First-principles data

Q: What does r2SCAN give for monoclinic NaAgO$_{2}$ (sodium silver oxide) in #15?
A: The net magnetic moment μ is 0.00 Bohr magnetons per atom.

Q: What does r2SCAN+U give for Ni5In2Si4O16 in C2/m (remark: the magnetic order is undecided)?
A: The net magnetic moment μ is 0.37 Bohr magnetons per atom.

Task: estimate the r2SCAN result for orthorhombic Ag$_{3}$B$_{5}$O$_{9}$ in #19.
Answer: net magnetic moment μ 0.00 Bohr magnetons per atom

Task: estimate the r2SCAN result for monoclinic NaPt$_{2}$IO$_{8}$ in #12.
Answer: net magnetic moment μ 0.03 Bohr magnetons per atom